First-principles data

[BEEF-vdW on rescaled rev-vdW-DF2 geometries] Si-terminated C54-TiSi2(111) surface with one Si atom at 4.4 Å depth replaced by Cl, axes a < b < c (remark: the same calculation in rev-vdW-DF2 missed its lab check on pure metals; the clean surface is partly reconstructed): reaction energy for substituting Cl for Si, consuming HCl(g) and yielding ½ H2(g) and Si(s) = 2.40 eV
[r2SCAN+rVV10 on rescaled rev-vdW-DF2 geometries] I in place of one Si atom 4.9 Å below the Ni/Si-terminated NiSi(111) surface, axes b < a < c (remark: the same calculation in rev-vdW-DF2 missed its lab check on pure metals): reaction energy for substituting I for Si, consuming HI(g) and yielding ½ H2(g) and Si(s) = 3.77 eV
[rev-vdW-DF2] Hf substituting for one Co atom at a depth of 4.3 Å in Co/Si-terminated CoSi(100) (remark: this method missed its lab check on pure metals; the clean slab may be magnetic): formation energy of substitutional Hf on the Co site, referenced to solid Hf and ferromagnetic solid Co = 2.60 eV
[r2SCAN+rVV10 on rescaled rev-vdW-DF2 geometries] Mo in place of one Pd atom 3.9 Å below the Pd(100) surface (remark: the same calculation in rev-vdW-DF2 missed its lab check on pure metals): E_f(Mo_Pd) with respect to solid Mo and Pd = -1.29 eV